optB88-vdW gives tetragonal Fe2Co2N (P4/mmm, No. 123) (external pressure of 7.5 GPa) a magnetic moment per atom of 1.5 μ_B/atom. GGA-PBEsol predicts that NaAsF6 (Fm-3m) (remark: doubtful) has a softest optical mode frequency at q = 0 (negative if unstable) of -33.09 cm⁻¹. r²SCAN predicts that orthorhombic Sn2CSi5 (Cmm2, No. 35) has a volume of 20 Å³ per atom. PBE+U predicts that triclinic NaMnP2O7 (P-1, No. 2) has an enthalpy of formation of -2.5 eV/atom. Tersoff (force field) predicts that hexagonal Ge3Si (P-6m2, No. 187) (under uniaxial strain of +2% in the [0001] direction, other dimensions fixed) has an E_strained − E_unstrained of 4.545 meV/atom and a uniaxial stress (+ tensile, − compressive) of 3.268 GPa. PET-OMat-S (machine-learned potential) predicts that rhombohedral Mg2LaNi9 (R-3m, No. 166) has an enthalpy of formation of -0.2 eV/atom. GGA-PBE predicts that Li2VCrO4 (C2/m) (-1.5% uniaxial strain along [001]) has a magnetic moment per atom of 0.0 μ_B/atom. SevenNet-l3i5 (machine-learned potential) predicts that hexagonal TiSiC2 (P6_3mc, No. 186) (-3% axial strain in the [1-100] direction) (remark: without LO-TO splitting) has a highest optical phonon frequency at Γ of 787 cm⁻¹. r²SCAN predicts that cubic SrVO3 (Pm-3m) (+1% biaxial strain in the (111) plane) has a magnetic moment per atom of 0.2 μ_B/atom. revTPSS predicts that a 2D sheet of GaTe (+2.4% in-plane biaxial strain) has an electron affinity (EA) of 3.8 eV. SevenNet-l3i5+D3(BJ) (machine-learned potential) gives trigonal InGa3Se4 (P3m1, No. 156) (under biaxial strain of -1.5% in the (0001) plane, other dimensions fixed) (remark: without LO-TO splitting) a highest optical phonon frequency at Γ of 287 cm⁻¹. GGA-PBEsol predicts that TiTaAl2 (C2/m) (+1.5% uniaxial strain along [010]) has a DOS within ~0.4 eV of E_F of 0.635 states/eV per atom. HSE predicts that trigonal Ga2PAs (P3m1, No. 156) has a computed lowest direct bandgap of 1.560 eV. Measurements on GaP0.5As0.5 (alloy, F-43m) find a smallest direct gap of 2.04 eV (polycrystal, 1e+17 carriers per cm³, 300 K, electroreflectance). PET-OMat-S (machine-learned potential) gives monoclinic Ta5MoC6 (C2/m, No. 12) an incompressibility of 322 GPa. PET-MAD-S 1.6 (machine-learned potential) gives KCuInS3 (Imm2) a volume of 21 Å³ per atom. GGA-PBE predicts that tetragonal LaYV2O6 (P4/mmm, No. 123) (remark: not the ground state) has a DOS within ~0.2 eV of E_F of 0.668 states/eV per atom.